Computed values

compound  symmetry  case  measured  theory  remark  calculated band gap [eV]
La₂Mo₄O₁₅  P2₁/c  ε_biax = +1% in the (001) plane  -  optB88-vdW  -  3.2
YBiO₄  I4₁/amd  ε_biax = -1.6% in the (001) plane  -  PBEsol  -  0.8
C₈H₈OS₂  P1̄  ε_biax = +1.5% in the (001) plane  -  HISS  -  3.0
Lu₃O  P6₃/mcm  ε_biax = -1.6% in the (101̄0) plane  -  HSE06  -  0.0
Hf₃TiCu₂  Amm2  -  -  rMS-RPBEl  -  0.0
ZrSn₃S₇Te  P3m1  with the lattice vectors of TiSn₃S₇Te  -  HSE06  -  0.0
Mg₄La₄N₄SO₃  Cm  ε_biax = +3% in the (001) plane  -  r2SCAN  -  1.1
SiSn  I4̄  ε_biax = +0.8% in the (001) plane  -  GW (G0W0@HSE06)  -  1.0
LuScSi2  Amm2  -  -  LDA  -  0.0
MnS₆F₂  C2/m  ε_biax = -3.6% in the (010) plane  -  HSE06  doubtful: the k-points may have missed a band edge, or a crossing of bands  2.2
SnZn₅S₂Se₄  C2/m  -  -  r2SCAN  doubtful: the gap is so narrow that the bands may be crossed or inverted  0.1
B₆As₅Sb  Pm  ε_biax = -2% in the (100) plane  -  sX-LDA  -  1.0
Nb₃MoCu₂Al₆  P3m1  [112̄0]–[0001] shear strain: +3%  -  PBEsol  -  0.0
Ba2SnTe3  C2/c  at 4.5 GPa  -  PBEsol  -  1.2
Ba₂Cu₂Cd₂Te₅  P1  -  -  HISS  -  1.6
molybdenum diarsenide  Cmc2₁  ε_biax = -1% in the (001) plane  unstrained MoAs2 (C2/m): band gap = 0 eV (a metal, no gap)  HSE06  -  0.0